compound; space group; method; remark; ΔH_mix relative to Zr₆FeGa₂ (P6̄2m) and Zr₆FeSn₂ (P6̄2m) [meV atom⁻¹]
Zr₆FeGaSn; P6̄; LDA; doubtful: it includes the strain energy of another functional's geometry; 1.792